Calculated properties

formula & symmetry & case & theory & volume [Å³/atom] \\
\hline
Au3Sn & P-6m2 & at 10 GPa & AM05 & 18 \\
KNaNiF4 & I4mm & -2% uniaxial strain along [110] & PET-OMat-S+D3(BJ) (machine-learned potential) & 14 \\
Bi1 Cl3 I3 Sb1 & P3 & - & MACE-MPA-0+D3(BJ) (machine-learned potential) & 38 \\
Ag1 Cl2 Li1 & R$\bar{3}$m & - & PBEsol & 18 \\
Ti2Mo2CN & I-4m2 & +2.4% biaxial strain in the (100) plane & PBE & 13 \\
Mg2CdIn2SiO8 & Cm & -1.6% biaxial strain in the (001) plane & PBE & 12 \\
ordered CuIn$_{0.5}$Ga$_{0.5}$O$_2$ & P$\bar{3}$m1 & +2.4% biaxial strain in the (10-10) plane & PET-OMat-S (machine-learned potential) & 13 \\
Hf2 N7 Ti5 & Immm & - & PET-OMAD-S (machine-learned potential) & 10 \\
C2 Ge1 Si2 & R3m & - & rev-vdW-DF2 & 13 \\
Ag4 K1 O4 Sc1 & I$\bar{4}$m2 & - & SevenNet-l3i5 (machine-learned potential) & 16 \\
SiGe3 & P-6m2 & -1% uniaxial strain along [1-100] & MACE-MPA-0 (machine-learned potential) & 23 \\
BaLa3Cr4O12 & Pm & - & PBE+U & 12 \\